* LuAuAl (P31m), Alᵢ (q = 0) defect, supercell of 27 atoms: HSE06 density of states within about 0.4 eV of the Fermi energy 0.258 states/eV per atom
* wurtz-stannite Ag₂CdSnS₄: evGW@r²SCAN theoretical largest energy gap near the Fermi level 1.129 eV, theoretical ε(lowest unoccupied) − ε(highest occupied) 1.129 eV
* D019 MoIr₃, (0001) face, d_slab = 8.7 Å: optB88-vdW theoretical band gap 0.0 eV
* Hf4Ti3CN6 (R3m), S substituting for N (site 2 of 6), 16.7% S: r2SCAN density of states within about 0.4 eV of the Fermi energy 0.371 states/eV per atom
* BiAsS₃ (Pnma), (010) face, d_slab = 7.5 Å: PBEsol theoretical band gap 1.2 eV
* LaAuS2 (Pmma), (001) surface, 11.5 Å film: HSE06 E_vac − E_CBM 3.4 eV
* HgGaTeI (P3m1), sheet, 2 layers: HSEsol (remark: doubtful) valence band maximum below the vacuum level 5.4 eV
* BaNi₃Zn₂ (P6/mmm): PET-OMat-S (machine-learned potential) formation enthalpy -0.1 eV/atom